DFT results

Calculations on N on Si's site with added H near the interface of pseudomorphic Si0.75Ge0.25 on Si(001) (d_int = 3.7 Å (in Si, from interface #1)) with r2SCAN meta-GGA (remark: one site in one model; not checked against measurements) yield a binding energy (positive if bound) relative to interstitial H 6.8 Å into the Si (Fermi level at the VBM of Si0.75Ge0.25) of 1.92 eV, a binding energy (positive if bound) relative to interstitial H 6.8 Å into the Si (Fermi level at mid-gap of Si0.75Ge0.25) of 2.20 eV and a binding energy (positive if bound) relative to interstitial H 6.8 Å into the Si (Fermi level at the CBM of Si0.75Ge0.25) of 1.79 eV.